Simulation summary

[LDA] tetragonal SnWO5 (tin tungsten oxide) (I4mm) (remark: doubtful): harmonic mean of the directional hole effective masses = 1.520 m_e
[RPBE+U] tetragonal HfZrGe2O8 (I-4m2): harmonic mean of the directional hole effective masses = 2.551 m_e
[PBE] Ba2SnTiO6 (P4/mmm) (remark: doubtful): harmonic mean of the directional hole effective masses = 1.087 m_e
[r2SCAN] rhombohedral SrGa2PbO6 (strontium gallium lead oxide) (R-3), P = 3 GPa (remark: doubtful): harmonic mean of the directional hole effective masses = 2.220 m_e
[LDA] PbZnSSe (P3m1): harmonic mean of the directional hole effective masses = 0.514 m_e
[PBE] AgLaO2 (R-3m), on the lattice of KLaO2: harmonic mean of the directional hole effective masses = 0.971 m_e
[r2SCAN] rhombohedral Mg4CdSe5 (magnesium cadmium selenide) (R3m): harmonic mean of the directional hole effective masses = 0.524 m_e
[PBE+D3(BJ)] trigonal ZrSn2S4Se2 (P3m1): harmonic mean of the directional hole effective masses = 0.362 m_e
[revTPSS] monoclinic TiSiO4 (P2), (001)-plane biaxial strain: +2.4% (remark: doubtful): harmonic mean of the directional hole effective masses = 1.978 m_e
[PBE+D3(BJ)] trigonal In4Se3S (P3m1), ε_[1-100] = +1%, uniaxial: harmonic mean of the directional hole effective masses = 0.120 m_e, total energy per atom referenced to zero strain = 0.370 meV per atom, σ (uniaxial, tension positive) = 0.566 GPa
[r2SCAN] cubic Cu2Se (copper selenide) (Pn-3m) (remark: doubtful): harmonic mean of the directional hole effective masses = 0.766 m_e; vs lab value: Cu2Se (phase not stated): hole mass 0.5 m_e (300 K)
[PBE] Pb5STe4 (I4/mmm), at 1 GPa: harmonic mean of the directional hole effective masses = 0.132 m_e
[r²SCAN+rVV10] Pb4P2S5Te2 (R-3m) (remark: doubtful: the gap is so narrow that the bands may be inverted): harmonic mean of the directional hole effective masses = 0.304 m_e
[GLLB-SC] monoclinic Ge2SSe (P21/m): harmonic mean of the directional hole effective masses = 0.529 m_e
[PBEsol] rhombohedral Cd2LaSbO6 (R-3): harmonic mean of the directional hole effective masses = 1.433 m_e
[PBE+D3(BJ)] cubic Cs2CdPbBr6 (cesium cadmium lead bromide) (Fm-3m), +2% biaxial strain parallel to (001), zero out-of-plane strain: harmonic mean of the directional hole effective masses = 0.564 m_e, total energy per atom referenced to zero strain = 5.277 meV per atom, average in-plane stress (tensile positive) = 1.052 GPa
[LDA] hexagonal Cs3FBr2 (P-6m2) (remark: doubtful): harmonic mean of the directional hole effective masses = 1.984 m_e
[r²SCAN+D3(BJ)] WSeTe, ultrathin sheet, isotropic in-plane strain of +1%: harmonic mean of the directional hole effective masses = 0.478 m_e, total energy per atom referenced to zero strain = 2.771 meV per atom, mean in-plane stress (σ_xx + σ_yy)/2 (negative in compression) = 1.284 N/m
[GFN1-xTB (tight binding)] α-Si3N4, (0001)-plane biaxial strain: -0.5% (remark: doubtful): harmonic mean of the directional hole effective masses = 2.514 m_e
[LDA] trigonal Hf2S3Se (P3m1), [0001]–[11-20] shear strain: +2.25%: harmonic mean of the directional hole effective masses = 0.281 m_e
[PBEsol] GeSi5N8 (Pm): harmonic mean of the directional hole effective masses = 1.068 m_e
[LDA] ScTaO4 (I-4m2): harmonic mean of the directional hole effective masses = 1.868 m_e
[r²SCAN+D3(BJ)] S (P3221): harmonic mean of the directional hole effective masses = 1.446 m_e
[PBEsol] tetragonal CdLaScO4 (cadmium lanthanum scandium oxide) (I4mm): harmonic mean of the directional hole effective masses = 1.136 m_e